First-principles data

Calculations on monoclinic RaMgCrF7 in P21/c, monoclinic with r²SCAN+U (remark: the magnetic order is undecided) yield a net moment of 0.30 μB per atom.
With DFT (r2SCAN), we obtain for hexagonal V2AgN in P63/mmc, hexagonal a net moment of 0.00 μB per atom.
With DFT (r2SCAN), we obtain for Γ phase (Fe4Zn9) a net moment of 0.80 μB per atom.
Calculations on cubic Si3As4 in P-43m, cubic with DFT (r2SCAN) yield a net moment of 0.00 μB per atom.
With DFT (r2SCAN), we obtain for monoclinic In3PTe3 in Cc, monoclinic a net moment of 0.00 μB per atom.
With r²SCAN+rVV10, we obtain for orthorhombic Sr2CaAs2 in Ibam, orthorhombic a net moment of 0.00 μB per atom.
With r²SCAN+rVV10, we obtain for monoclinic ZnMnIn4S8 in Cm, monoclinic a net moment of 0.00 μB per atom.
With DFT (r2SCAN), we obtain for orthorhombic GdMgScO4 in Pnma, orthorhombic (remark: the magnetic order is undecided) a net moment of 0.00 μB per atom.
With HSE06+D3, we obtain for orthorhombic ZrGeTe4 in Cmc21, orthorhombic a net moment of 0.00 μB per atom.
Calculations on orthorhombic TaRuSi in Ima2, orthorhombic with DFT (r2SCAN) yield a net moment of 0.00 μB per atom.
Calculations on monoclinic Pd6Ag3Sb in P21/m, monoclinic with DFT (r2SCAN) yield a net moment of 0.00 μB per atom.
Calculations on Sr3Pd2P3 in P-62m with DFT (r2SCAN) yield a net moment of 0.00 μB per atom.
With DFT (r2SCAN), we obtain for hexagonal Mg2RhSi in P63/mmc, hexagonal a net moment of 0.00 μB per atom.
Calculations on trigonal FePtSbO6 in P-31c, trigonal with r²SCAN+U yield a net moment of 0.00 μB per atom.
With r²SCAN+rVV10, we obtain for tetragonal MgAl2GeN4 in I-42m, tetragonal a net moment of 0.00 μB per atom.
With DFT (r2SCAN), we obtain for hexagonal Lu5Ge3 in P63/mcm, hexagonal a net moment of 0.00 μB per atom.